Computed values

formula & space group & case & theory & remark & result \\
\hline
amorphous phase of In-Ga-Zn-O with 3:1:1 cation stoichiometry & - & O atom (bonded to 2 In, 1 Ga and 1 Zn at 1.87 to 2.35 Å), undefected host, quenched structure no. 2 & HSE06 on r2SCAN geometries & such values missed their lab check; a learned potential made the glass & ¹⁷O quadrupole coupling constant (C_Q) 2.93 MHz \\
gaseous BH(AsH3)⁺ & - & rearranged, cation of: (arsine)hydridoboron & ωB97M-V//ωB97X-D3(BJ) & - & spin multiplicity of the lowest electronic state 2 \\
amorphous oxide of In and Zn in the atomic ratio 1:1 & - & In atom (bonded to 5 O at 2.05 to 2.34 Å), undefected host, quenched structure no. 1 & r2SCAN with semicore states & such values missed their lab check, which had only other elements; a learned potential made the glass & ¹¹⁵In C_Q -307 MHz \\
N(CH$_3$)$_2$/W(110) & - & periodic surface cell of 1.14 square nanometres & optB88-vdW//rev-vdW-DF2 & - & adlayer formation energy per adsorbate at 0.9 nm⁻², from CH$_4$(g), NH$_3$(g) and H$_2$(g) 0.46 eV; adlayer formation energy per adsorbate at 1.8 nm⁻², from CH$_4$(g), NH$_3$(g) and H$_2$(g) 0.45 eV; adlayer formation energy per adsorbate at 2.6 nm⁻², from CH$_4$(g), NH$_3$(g) and H$_2$(g) 0.47 eV; adlayer formation energy per adsorbate at 3.5 nm⁻², from CH$_4$(g), NH$_3$(g) and H$_2$(g) 0.46 eV; adlayer formation energy per adsorbate at 5.3 nm⁻², from CH$_4$(g), NH$_3$(g) and H$_2$(g) 0.79 eV \\
MgCl$_2$(s) & R-3m & etch reaction MgCl2(s) + 2 NMe3(g) → MgCl2(NMe3)2(g) & ωB97M-V//r2SCAN+rVV10 & only r2SCAN+rVV10 has a lab check's verdict & overall reaction energy per atom removed 0.03 eV \\
Si & Fd-3m & Cu interstitial at the perfect screw dislocation, Burgers vector 1/2⟨110⟩, line along ⟨110⟩, core structure: glide set, reconstructed with a double period, one defect per 15.4 Å of line & r2SCAN & - & nearest-neighbor distance of Cu in bulk, q = +1 2.42 Å; q_Löwdin(Cu), bulk, defect charge +1 0.88 e \\
Zr-substituted rutile TiO$_2$ (1 Zr_Ti per 8-f.u. cell) & - & strained (110) film, lattice-matched in plane to MoO$_2$, space group No. 8, Cm & r2SCAN+rVV10 & not checked against measurements; for one orientation of the dopants & average Ti bond length 1.913 Å; minimum bond length around Ti 1.811 Å; effective coordination number of Ti 5.4; largest titanium shift from the ideal position 0.31 Å; average Zr bond length 2.053 Å; minimum bond length around Zr 2.027 Å \\
ordered Ge$_{0.25}$Si$_{0.75}$ & P-4m2 & Na$_{Si}$, ordered alloy, 2g site coordinated by 2 Si and 2 Ge (mean distance 2.38 Å), elemental reservoirs & HSE06 & not checked against measurements & formation energy (E$_F$ = E$_g$/2) 3.78 eV; thermodynamically stable charge state at E$_F$ = E$_{VBM}$ + E$_g$/2 0.00 e; formation energy at the VBM for charge state +1 3.56 eV; formation energy at the VBM for charge state 0 3.78 eV; formation energy at the VBM for charge state -1 4.60 eV; formation energy at the VBM for charge state -2 5.50 eV \\
amorphous InGaZnO4 (cooled at 270 K/ps) & - & O atom (bonded to 1 In, 1 Ga and 2 Zn; 3.61 Å from the defect) at an O vacancy holding two H (charge +2; as one H on metal and a hydroxyl; the missing O was bonded to 1 In, 1 Ga and 2 Zn; nearest metals Ga at 1.8 Å, In at 2.1 Å, Zn at 2.4 Å, Zn at 2.5 Å and In at 3.5 Å) & r2SCAN & such values missed their lab check; a learned potential made the glass & ¹⁷O quadrupole coupling constant (C_Q) 2.60 MHz; η (EFG) 0.25 \\
ZnTe & - & Ta$_{i}$ & r2SCAN+rVV10 & - & nearest-neighbour Ta–Zn distance, charge state +2 2.81 Å; nearest-neighbour Ta–Zn distance, charge state +1 2.65 Å; nearest-neighbour Ta–Zn distance, charge state 0 2.62 Å; nearest-neighbour Ta–Zn distance, charge state -1 2.64 Å \\
gaseous MoH2Cl2 & - & name: dichlorodihydridomolybdenum & ωB97M-V//ωB97X-D3(BJ) & not checked against measurements; a ground state's spin is unsure & adiabatic ionization energy (rearranged cation) 8.72 eV \\
F atom loss from gaseous SnOF to form SnO & - & - & PBE0-D3(BJ)//ωB97X-D3(BJ) & not checked against measurements & bond dissociation energy at 0 K 3.08 eV \\
short-circuited HfN(111)/wz-AlN(0001)/HfN(111) heterostructure with each electrode terminated by its N plane & - & 8 cation planes thick, rock-salt HfN strained to fit the film, abrupt single-domain model, at the interface that the polarization points toward & r2SCAN+rVV10 & not checked against measurements & number of contacts per unit area between film Al and electrode N atoms 12.0 per nm²; min. contact length (film Al to electrode N) 1.87 Å; avg. contact length, film Al to electrode N 1.87 Å; number of contacts per unit area between film Al and electrode Hf atoms 36.0 per nm²; min. contact length (film Al to electrode Hf) 3.46 Å; avg. contact length, film Al to electrode Hf 3.47 Å \\
flat-layered hexagonal phase of ZnO, with out-of-plane buckling not allowed & - & lattice-matched in plane to wurtzite (0001), biaxially strained by -1% & PBEsol & not checked against measurements & a lattice parameter 3.197 Å; unit-cell edge c 4.982 Å \\
a (001) superlattice of rutile TiO2 and SiO2 & - & 5 and 1 cation planes in turn, stress-free, space group C2/m, the ideal rutile cell's axes a ≤ b, single domain at 0 K and fixed strain & LDA & the same calculation in r2SCAN+rVV10 missed its lab check; undoped rutile TiO2 comes out much too soft & isotropic average of the static dielectric tensor 91.8; ε$_⊥$(ω = 0) normal to the layers 115; static dielectric constant along a 80.3; static dielectric constant along b 80.3; static k value in the c direction 115 \\
elementary step RuO(C$_2$H$_5$)F$_3$* + * → RuOF$_3$* + C$_2$H$_5$* on Ru(0001) & - & - & harmonic transition-state theory on RPBE//rev-vdW-DF2 & further bonds break past the saddle & log10 of the forward rate constant in s⁻¹ at 200 °C 5.9; log10 of the forward rate constant in s⁻¹ at 300 °C 7.2; log10 of the forward rate constant in s⁻¹ at 400 °C 8.1; 300 °C reverse rate constant per site at unit coverages, log10(k/s⁻¹) 4.0 \\